Calculated properties

Compound	Symmetry	Method	Refractive index at 589 nm for light polarized at 32° to a	Index of refraction along b at a wavelength of 589 nm	Index of refraction at 589 nm for light polarized 51° from the c-axis
MgSc2HfN4	P2/m	r²SCAN shifted to the HSE06 gap	3.27	3.62	3.69